First-principles data

Hf2Ta4NbC7 (space group I4mm, #107)
functional: GGA-PBEsol
ΔEf: -0.78 eV per atom